Relaxed structures from a DFT study of Te on P's site at the P core of the 90° Shockley partial in InP (F-43m)

They can include metastable forms and reference structures, such as a clean host or a free molecule. Learned potentials proposed many of the starting structures, and made any amorphous part.

The defect in the dipole's cell (In288P287Te, charge +1), relaxed in r2SCAN:
576
Lattice="20.4103 -20.5032 0.021 22.9027 20.5032 -0.0398 0 0 16.707" pbc="T T T"
P 11.428 -10.665 0.027
P 21.138 -7.264 0.002
P 28.301 -7.269 0
In 8.959 -6.361 0.017
In 23.546 -6.404 0
In 30.697 -6.434 0.022
P 30.78 -3.866 0.008
P 37.688 -3.925 0.001
P 8.854 -3.808 0.014
P 23.696 -3.842 -0.004
In 3.966 -2.972 0.007
In 18.932 -2.989 -0.003
In 26.103 -2.971 -0.008
P 19.366 -0.454 -0.009
In 1.107 0.433 0.003
In 8.183 0.408 0.035
P 36.877 2.941 -0.007
P 22.074 2.984 -0.009
In 17.373 3.895 -0.004
In 24.49 3.855 -0.01
P 17.436 6.441 0.005
P 24.604 6.414 -0.005
P 31.888 6.36 0.041
In 19.822 7.281 0.003
In 27.024 7.265 0.001
In 34.313 7.255 -0.006
P 12.633 9.787 -0.012
P 19.835 9.833 0.006
P 27.061 9.827 -0.005
In 15.019 10.627 0.04
In 22.227 10.7 0.024
In 29.483 10.691 0.011
P 22.18 13.257 -0.012
P 29.446 13.251 -0.013
In 17.379 14.032 0
In 24.584 14.116 -0.013
In 19.628 17.511 -0.023
P 3.53 -0.438 0.066
In 31.872 3.781 0.115
P 14.998 13.176 0.089
In 14.543 0.591 0.195
In 33.18 -3.086 0.288
P 33.93 -0.615 0.9
In 12.053 0.595 1.462
P 36.002 -0.625 1.742
P 12.756 -3.717 1.927
In 12.679 -6.294 2.029
P 30.054 -0.501 2.006
In 25.391 0.438 1.99
In 40.846 0.459 2.04
P 11.422 3.037 2.012
In 6.752 3.895 2.031
In 13.783 3.939 2.046
In 9.059 7.278 2.029
In 23.221 17.521 2.049
P 22.837 20.063 2.046
P 17.623 -17.499 2.089
In 20.035 -16.643 2.094
P 19.912 -14.092 2.092
P 27.078 -14.062 2.066
In 15.034 -13.263 2.098
In 22.319 -13.241 2.09
P 15.043 -10.685 2.093
P 22.285 -10.685 2.087
P 29.437 -10.684 2.076
In 31.842 -9.901 2.087
In 10.224 -9.757 2.116
In 17.47 -9.823 2.094
In 24.683 -9.825 2.088
P 31.838 -7.363 2.092
P 17.52 -7.257 2.099
P 24.72 -7.27 2.086
P 10.236 -7.173 2.102
In 19.946 -6.406 2.092
In 27.119 -6.43 2.085
P 27.23 -3.872 2.076
P 5.224 -3.812 2.106
P 20.101 -3.845 2.096
In 36.507 -3.137 2.103
In 22.525 -2.973 2.079
In 29.622 -3.043 2.094
In 7.65 -2.91 2.14
In 15.283 -2.928 2.058
P 15.906 -0.441 2.115
P 22.951 -0.432 2.057
In 4.782 0.433 2.131
In 18.279 0.42 2.106
P 4.388 2.977 2.07
P 18.506 2.979 2.082
P 25.714 2.987 2.062
In 35.546 3.725 2.08
In 20.896 3.847 2.082
In 28.167 3.822 2.072
P 35.511 6.321 2.069
P 21.005 6.407 2.085
P 28.247 6.392 2.082
P 13.834 6.473 2.081
In 30.682 7.242 2.132
In 16.235 7.26 2.093
In 23.404 7.27 2.084
P 16.235 9.807 2.115
P 23.448 9.831 2.082
P 30.713 9.823 2.096
In 18.621 10.665 2.093
In 25.856 10.705 2.081
P 18.579 13.217 2.094
P 25.814 13.263 2.071
In 20.961 14.096 2.076
In 28.233 14.135 2.076
P 20.834 16.649 2.058
In 34.215 -6.537 2.223
P 7.235 -0.375 2.252
P 33.037 2.883 2.251
P 34.161 -3.999 2.41
In 32.354 0.415 2.652
P 12.32 -0.417 3.853
In 28.833 0.425 4.037
In 37.079 0.433 3.99
In 11.649 -2.881 4.087
P 26.452 -0.451 4.124
P 39.558 -0.426 4.054
In 1.133 0.439 4.15
P 14.921 2.971 4.119
P 36.848 2.975 4.15
P 7.872 3.104 4.141
In 39.289 3.843 4.131
In 10.262 3.937 4.11
P 10.251 6.478 4.118
In 22.212 10.683 4.137
In 24.573 14.104 4.149
P 24.437 16.655 4.14
In 19.628 17.543 4.125
P 21.226 -17.516 4.181
In 23.627 -16.659 4.183
P 16.277 -14.102 4.18
P 23.504 -14.106 4.179
In 25.899 -13.253 4.172
In 18.699 -13.245 4.179
P 11.432 -10.677 4.19
P 18.679 -10.687 4.178
P 25.849 -10.701 4.175
In 28.245 -9.876 4.171
In 13.845 -9.763 4.17
In 21.092 -9.833 4.176
P 21.141 -7.274 4.174
P 28.246 -7.334 4.175
P 13.865 -7.18 4.15
In 30.655 -6.595 4.187
In 16.316 -6.364 4.182
In 23.545 -6.408 4.171
In 9.039 -6.23 4.193
P 30.64 -4.071 4.167
P 23.688 -3.851 4.165
P 37.699 -3.899 4.203
P 16.434 -3.801 4.189
P 9.069 -3.626 4.198
In 3.941 -2.983 4.183
In 18.901 -2.968 4.177
In 26.092 -2.997 4.159
P 3.536 -0.444 4.174
P 19.364 -0.436 4.234
In 14.716 0.398 4.192
In 21.794 0.428 4.175
P 29.363 2.946 4.181
P 22.09 2.982 4.163
In 17.308 3.826 4.16
In 24.506 3.847 4.151
P 17.403 6.387 4.178
P 24.621 6.413 4.164
P 31.884 6.351 4.241
In 19.792 7.248 4.164
In 34.316 7.24 4.163
In 12.645 7.285 4.167
In 27.04 7.28 4.165
P 12.626 9.825 4.172
P 19.821 9.806 4.174
P 27.088 9.85 4.163
In 15.028 10.615 4.203
In 29.513 10.74 4.171
P 22.171 13.24 4.16
P 29.515 13.318 4.156
In 17.381 14.05 4.184
In 31.855 3.772 4.332
P 15.018 13.154 4.263
In 8.359 0.588 4.38
In 32.924 -3.125 4.49
P 32.254 -0.635 5.129
In 10.844 0.587 5.65
P 30.175 -0.634 5.949
P 36.121 -0.498 6.136
In 40.816 0.438 6.146
In 29.581 -3.128 6.239
In 25.365 0.438 6.24
P 11.426 3.036 6.174
P 25.705 2.981 6.237
In 20.886 3.822 6.245
In 28.138 3.85 6.242
In 13.815 3.853 6.22
P 13.827 6.41 6.237
P 20.994 6.389 6.248
In 9.062 7.273 6.22
In 23.388 7.25 6.239
P 23.447 9.818 6.206
In 18.586 10.651 6.238
In 25.856 10.704 6.239
P 25.81 13.254 6.233
In 20.949 14.135 6.219
In 28.232 14.116 6.238
P 20.827 16.682 6.218
In 23.223 17.534 6.224
P 22.848 20.08 6.193
P 17.599 -17.514 6.262
In 20.018 -16.658 6.267
P 19.901 -14.103 6.27
P 27.079 -14.067 6.274
In 22.311 -13.251 6.268
In 15.075 -13.219 6.268
P 15.056 -10.654 6.256
P 22.276 -10.693 6.268
P 29.444 -10.683 6.261
In 31.845 -9.879 6.289
In 10.24 -9.76 6.276
In 17.483 -9.813 6.264
In 24.674 -9.832 6.26
P 17.532 -7.255 6.256
P 24.705 -7.278 6.263
P 31.839 -7.339 6.3
P 10.239 -7.175 6.277
In 27.107 -6.455 6.265
In 19.956 -6.407 6.261
In 12.68 -6.295 6.263
P 20.107 -3.852 6.254
P 27.191 -3.901 6.261
P 5.205 -3.839 6.262
P 12.745 -3.713 6.268
In 22.529 -2.985 6.256
In 36.501 -3.045 6.274
In 7.619 -2.914 6.264
In 15.252 -2.913 6.3
P 6.99 -0.431 6.315
P 22.957 -0.445 6.259
In 4.623 0.429 6.296
In 18.12 0.425 6.307
P 4.379 2.984 6.257
P 18.481 2.973 6.254
In 35.639 3.848 6.279
In 6.754 3.888 6.256
P 28.24 6.413 6.26
P 35.559 6.407 6.254
In 16.219 7.238 6.266
In 30.675 7.265 6.305
P 16.21 9.789 6.29
P 30.726 9.839 6.254
P 18.586 13.203 6.261
In 34.228 -6.529 6.367
P 15.66 -0.376 6.416
P 33.219 2.941 6.432
P 34.188 -3.986 6.486
In 33.842 0.465 6.823
P 10.574 -0.434 8.027
In 22.095 10.796 8.104
In 29.132 0.43 8.19
In 37.357 0.408 8.17
In 25.892 -13.203 8.346
P 25.869 -10.654 8.349
In 28.272 -9.823 8.346
P 13.898 -7.228 8.327
In 16.339 -6.396 8.349
P 16.486 -3.843 8.345
P 23.695 -3.841 8.349
In 18.931 -2.992 8.349
In 26.101 -2.969 8.343
In 11.277 -2.899 8.259
P 19.365 -0.458 8.343
P 26.647 -0.44 8.26
P 39.743 -0.447 8.28
In 21.768 0.426 8.327
P 36.877 2.939 8.346
P 7.93 2.984 8.322
P 22.073 2.979 8.34
P 29.396 2.973 8.31
P 14.995 3.105 8.333
In 24.501 3.815 8.319
In 10.29 3.893 8.274
In 17.369 3.893 8.344
In 39.292 3.857 8.324
P 10.25 6.44 8.301
P 24.624 6.379 8.309
In 12.65 7.246 8.325
In 19.823 7.267 8.328
In 34.314 7.256 8.346
P 12.639 9.788 8.34
P 19.785 9.825 8.339
P 27.102 9.821 8.31
In 29.525 10.693 8.341
P 22.172 13.312 8.319
P 29.45 13.254 8.337
In 17.378 14.033 8.341
In 24.601 14.12 8.313
P 24.457 16.67 8.314
In 19.631 17.504 8.322
P 21.216 -17.518 8.357
In 23.614 -16.657 8.361
P 16.28 -14.089 8.361
P 23.508 -14.099 8.357
In 18.702 -13.236 8.36
P 11.424 -10.664 8.375
P 18.675 -10.676 8.358
In 13.851 -9.796 8.352
In 21.091 -9.824 8.356
P 21.137 -7.264 8.355
P 28.301 -7.268 8.355
In 8.965 -6.357 8.368
In 23.546 -6.403 8.353
In 30.698 -6.433 8.376
P 30.78 -3.866 8.362
P 37.689 -3.925 8.352
P 8.856 -3.805 8.367
In 3.969 -2.966 8.356
P 3.531 -0.435 8.419
In 1.107 0.433 8.356
In 8.186 0.412 8.386
P 17.434 6.44 8.356
P 31.889 6.361 8.391
In 27.043 7.253 8.359
In 15.027 10.627 8.385
P 14.999 13.175 8.441
In 14.542 0.591 8.547
In 31.871 3.781 8.467
In 33.18 -3.087 8.642
P 33.93 -0.616 9.255
In 12.053 0.596 9.816
P 36.003 -0.626 10.096
P 12.755 -3.717 10.281
In 25.391 0.431 10.343
P 17.623 -17.503 10.442
In 20.035 -16.644 10.448
P 19.912 -14.092 10.446
P 27.079 -14.061 10.419
In 22.319 -13.241 10.444
P 15.04 -10.685 10.447
P 22.284 -10.685 10.441
P 29.442 -10.683 10.43
In 31.849 -9.901 10.441
In 17.467 -9.823 10.448
In 24.683 -9.824 10.441
P 31.841 -7.363 10.446
P 24.719 -7.269 10.439
In 19.946 -6.407 10.446
In 27.118 -6.427 10.438
In 12.681 -6.294 10.383
P 27.227 -3.868 10.429
P 20.1 -3.846 10.45
In 22.524 -2.975 10.433
In 29.621 -3.042 10.447
In 15.281 -2.932 10.411
P 30.052 -0.5 10.36
P 22.95 -0.433 10.411
In 40.846 0.455 10.393
P 4.389 2.978 10.424
P 11.422 3.039 10.366
P 18.486 2.964 10.435
P 25.713 2.982 10.415
In 35.546 3.725 10.433
In 20.876 3.804 10.436
In 28.169 3.811 10.426
In 6.753 3.897 10.384
In 13.782 3.939 10.4
P 35.51 6.321 10.422
P 20.955 6.369 10.438
P 28.259 6.384 10.435
P 13.836 6.474 10.434
In 23.402 6.975 10.439
In 9.061 7.279 10.382
In 16.238 7.26 10.446
Te 23.439 9.837 10.435
P 30.719 9.825 10.45
In 18.612 10.681 10.446
In 26.131 10.803 10.433
P 18.57 13.224 10.447
P 25.835 13.316 10.425
In 20.944 14.1 10.429
In 28.267 14.169 10.43
P 20.835 16.651 10.411
In 23.224 17.519 10.402
P 22.838 20.061 10.4
In 15.034 -13.263 10.451
In 10.232 -9.756 10.469
P 17.519 -7.257 10.452
P 10.237 -7.172 10.456
P 5.234 -3.788 10.459
In 36.509 -3.138 10.456
In 7.662 -2.897 10.494
P 15.9 -0.446 10.469
In 4.785 0.435 10.484
In 18.273 0.406 10.46
In 30.695 7.243 10.486
P 16.235 9.806 10.468
In 34.218 -6.539 10.576
P 7.24 -0.366 10.606
P 33.036 2.884 10.604
P 34.163 -4.001 10.763
In 32.353 0.415 11.005
P 12.318 -0.416 12.207
In 37.08 0.431 12.344
In 11.652 -2.881 12.442
P 39.56 -0.431 12.409
In 28.832 0.423 12.393
P 21.226 -17.516 12.534
In 23.628 -16.659 12.536
P 16.276 -14.102 12.533
P 23.504 -14.106 12.532
In 25.899 -13.252 12.525
In 18.698 -13.245 12.532
P 11.429 -10.676 12.549
P 18.678 -10.687 12.531
P 25.85 -10.701 12.527
In 28.246 -9.875 12.522
In 13.843 -9.763 12.526
In 21.091 -9.833 12.529
P 21.14 -7.274 12.528
P 28.246 -7.333 12.528
P 13.865 -7.18 12.505
In 30.656 -6.595 12.54
In 16.316 -6.365 12.536
In 23.544 -6.407 12.525
In 9.046 -6.226 12.549
P 30.64 -4.071 12.519
P 23.687 -3.85 12.52
P 16.433 -3.802 12.543
In 3.943 -2.979 12.541
In 18.9 -2.971 12.532
In 26.091 -2.994 12.515
P 3.536 -0.442 12.528
P 26.449 -0.446 12.484
In 1.133 0.44 12.504
In 14.715 0.398 12.547
In 21.793 0.421 12.532
P 29.361 2.944 12.538
P 14.917 2.971 12.473
P 22.088 2.977 12.52
P 36.849 2.973 12.502
P 7.872 3.108 12.495
In 17.304 3.823 12.519
In 24.518 3.805 12.529
In 39.289 3.843 12.484
In 10.263 3.938 12.465
P 17.4 6.386 12.534
P 10.253 6.48 12.472
In 19.793 7.232 12.547
In 34.318 7.241 12.518
In 12.647 7.286 12.522
In 27.059 7.267 12.514
P 12.632 9.826 12.527
P 19.769 9.797 12.547
In 29.555 10.743 12.548
P 22.163 13.292 12.535
P 29.521 13.322 12.514
In 17.38 14.051 12.55
In 24.589 14.108 12.53
P 24.439 16.656 12.495
In 19.631 17.537 12.487
P 37.699 -3.899 12.559
P 9.072 -3.623 12.554
P 19.363 -0.439 12.589
P 24.641 6.377 12.557
P 31.886 6.352 12.598
P 27.129 9.844 12.556
In 15.036 10.615 12.564
P 15.019 13.153 12.619
In 8.36 0.592 12.736
In 31.855 3.772 12.687
In 32.924 -3.125 12.843
In 22.079 10.777 12.763
P 32.254 -0.635 13.481
In 10.844 0.587 14.007
P 30.176 -0.634 14.303
P 36.121 -0.498 14.49
In 40.817 0.438 14.5
P 11.427 3.037 14.529
P 22.848 20.079 14.547
P 17.599 -17.514 14.615
In 20.018 -16.658 14.62
P 19.901 -14.103 14.623
P 27.079 -14.066 14.628
In 22.311 -13.251 14.621
In 15.075 -13.219 14.622
P 15.056 -10.654 14.61
P 22.276 -10.693 14.62
P 29.444 -10.683 14.613
In 31.845 -9.879 14.641
In 10.24 -9.76 14.641
In 17.483 -9.813 14.617
In 24.674 -9.832 14.612
P 17.532 -7.255 14.61
P 24.705 -7.278 14.616
P 10.239 -7.175 14.634
In 27.106 -6.455 14.618
In 19.956 -6.407 14.615
In 12.68 -6.295 14.618
P 20.107 -3.852 14.609
P 27.191 -3.901 14.615
P 5.204 -3.839 14.617
P 12.745 -3.713 14.624
In 29.582 -3.129 14.592
In 22.529 -2.985 14.612
In 36.501 -3.044 14.631
In 7.619 -2.914 14.619
P 22.957 -0.445 14.618
In 25.365 0.437 14.607
P 4.379 2.984 14.611
P 18.481 2.973 14.609
P 25.705 2.981 14.625
In 20.887 3.822 14.605
In 28.138 3.849 14.601
In 35.639 3.848 14.632
In 6.754 3.888 14.611
In 13.815 3.853 14.577
P 13.827 6.41 14.592
P 20.994 6.389 14.622
P 28.24 6.413 14.62
P 35.559 6.407 14.608
In 16.218 7.238 14.627
In 23.389 7.25 14.618
In 9.062 7.273 14.574
P 30.726 9.839 14.64
In 18.586 10.652 14.646
In 25.855 10.704 14.618
P 18.585 13.203 14.624
P 25.81 13.254 14.606
In 20.95 14.135 14.63
In 28.232 14.116 14.597
P 20.827 16.681 14.586
In 23.223 17.534 14.583
P 31.839 -7.339 14.653
In 34.228 -6.529 14.723
In 15.252 -2.913 14.654
P 6.99 -0.431 14.668
In 4.623 0.428 14.652
In 18.12 0.424 14.661
In 30.675 7.266 14.663
P 16.21 9.789 14.658
P 23.447 9.817 14.658
P 34.188 -3.986 14.84
P 15.66 -0.376 14.77
P 33.219 2.942 14.786
In 33.842 0.465 15.176
P 10.572 -0.436 16.382
In 29.133 0.431 16.546
In 37.356 0.411 16.524
In 11.274 -2.901 16.614
P 26.651 -0.444 16.619
P 39.742 -0.442 16.635
In 10.289 3.892 16.629
P 21.215 -17.519 16.71
In 23.614 -16.657 16.715
P 16.281 -14.089 16.714
P 23.508 -14.099 16.71
In 18.702 -13.236 16.714
In 25.892 -13.203 16.7
P 18.677 -10.676 16.711
P 25.868 -10.654 16.702
In 13.854 -9.796 16.708
In 21.091 -9.824 16.709
In 28.271 -9.824 16.698
P 13.899 -7.228 16.682
In 16.34 -6.395 16.704
P 16.487 -3.842 16.699
In 21.769 0.432 16.684
P 7.929 2.981 16.676
P 29.397 2.974 16.667
P 14.999 3.105 16.688
In 39.292 3.857 16.677
P 10.249 6.438 16.655
In 12.648 7.245 16.68
P 24.454 16.668 16.669
